Calculated properties

MoPtPd, (110)-oriented film, thickness ≈ 11 Å, indices referred to the ordered cell, Ag substituted for the outermost Pd
functional: DFT-PBEsol
density of states within about 0.2 eV of the Fermi level: 0.687 states/eV per atom

ScAuZnAl (110) surface [F-43m], 11.4 Å thick film
functional: DFT-r2SCAN
mean distance to the nearest neighbour: 2.709 Å
distance between the film's outermost nuclei: 10.20 Å
shortest distance between two atoms: 2.629 Å

TiTa (100) surface [P4/nmm], 4.9 Å thick film
functional: SG4
density of states within about 0.2 eV of the Fermi level: 1.277 states/eV per atom

ZnTe (100) surface [P4_2/mnm], 11.1 Å thick film
functional: r²SCAN+SOC
remark: doubtful: it includes the strain energy of another functional's geometry
surface energy: 0.19 J/m²
measured: ZnTe (F-43m): surface energy 0.56 J/m² ((110) face, fracture energy, fracture experiments)

Mo2WNi3P3 [Amm2]
functional: DFT-HSE06
formation energy: -0.54 eV per atom

Ta2CrMn8Al [P3m1]
functional: PBEsol+DMFT
largest lasting moment of a d shell in the paramagnet: 2.519 μB
largest instantaneous moment of a d shell: 3.138 μB

In4B4P2SbAs5 [I-42m]
functional: DFT-PBEsol
density of states within about 0.4 eV of the Fermi level: 0.083 states/eV per atom
energy of mixing from In2B2PSb3 and In2B2PAs3 in the P-4m2 structure: -6.085 meV/atom

HgTl [Pm-3m], (110) surface, 8.0 Å film
functional: DFT-HSE06
remark: doubtful: it includes the strain energy of another functional's geometry
surface energy: 0.24 J/m²

RbCrSe2 [R-3m], (11-20) surface, 7.6 Å film
functional: mBEEF
remark: doubtful: it includes the strain energy of another functional's geometry
surface energy: 0.37 J/m²

Mn3TeO8 [C2/m]
functional: DFT-PBEsol
remark: not the ground state
density of states within about 0.4 eV of the Fermi level: 0.377 states/eV per atom
spin polarisation near the Fermi level: -10.88 %
largest spin moment on one atom: 2.701 μB

Ni12P5 [P-1], neutral Ni vacancy (12-fold site), 34-atom cell
functional: DFT-PBEsol
density of states within about 0.4 eV of the Fermi level: 0.548 states/eV per atom

Ir4Cu3O12 [Im-3]
functional: DFT-HSE06
remark: doubtful: the run may have ended in a false, metastable or unconverged electronic or spin state
density of states within about 0.4 eV of the Fermi level: 0.411 states/eV per atom

RuPS (001) surface [P2_1/c], 5.4 Å thick film
functional: MVS
work function: 5.21 eV

BaAgGa3 [I4mm], neutral Ga-on-Ag antisite, 25-atom cell, from the pure elements
functional: DFT-r2SCAN
formation energy: -0.52 eV

Pd4Cu [Fmmm]
functional: MACE-MPA-0 (machine-learned potential)
bulk modulus: 140 GPa

MgNb2C [Cm]
functional: DFT-PBEsol
remark: doubtful: it relaxed to a cell whose proportions differ from the given one's by over 8%
bulk modulus: 130 GPa